Simulation summary

crystal; symmetry; case; theory; remark; result
Na2TiCrS4; P2/m; -; DFT-PBEsol; doubtful: a reported test of magnetic order or of stability may not show what is said of it; net magnetic moment 0.26 μB per atom
GaAlIn2As2PSb; Pm, No. 6; -; DFT-HSE06; -; formation energy -0.34 eV per atom
Pt4Hg; R-3m; -; DFT-r2SCAN; -; volume 16.2 Å³ per atom
Ti4Zn; I4/mmm, No. 139; under biaxial strain of -1.2% in the (100) plane; MACE-MPA-0 (machine-learned potential); -; volume 16.4 Å³ per atom
TaNi4Ga; F-43m, No. 216; -; DFT-r2SCAN; -; formation energy -0.23 eV per atom
Cr7Al2; P-3m1, No. 164; -; DFT-r2SCAN; -; formation energy 0.15 eV per atom
CaZr2Ir2; I4/mmm, No. 139; -; DFT-PBEsol; -; lowest optical phonon at the zone centre (negative if imaginary) 98.16 cm⁻¹
MgYZn2Hg; I-4m2, No. 119; -; MACE-MPA-0 (machine-learned potential); -; lowest optical phonon at the zone centre (negative if imaginary) 66.98 cm⁻¹
Ti3W5; C2, No. 5; -; DFT-HSE06; -; density of states within about 0.2 eV of the Fermi level 0.771 states/eV per atom
ZrNbAlC; P63mc, No. 186; -; DFT-PBEsol; -; volume 15.5 Å³ per atom
BaSrZnP2; Cmc21, No. 36; -; PET-OMat-S (machine-learned potential); -; bulk modulus 35 GPa
CsInI2; C2/c, No. 15; -; DFT-r2SCAN; -; "mean electronic relative permittivity 3.672; long-wavelength refractive index (mean over directions) 1.916"
Y2GaAlC; P4/mmm, No. 123; -; DFT-PBEsol; without LO-TO splitting; highest zone-center phonon frequency 829 cm⁻¹
ZnTeO4; P2/c; +3.6% biaxial strain in the (010) plane; DFT-r2SCAN; doubtful: two programs disagree under PBEsol; calculated band gap 1.27 eV
CsK2BiF6; R3, No. 146; pressurized to 3 GPa; DFT-HSE06; -; calculated smallest direct gap 6.238 eV
CaLuTeSe; R3m; -; DFT-PBEsol; -; calculated band gap 0.00 eV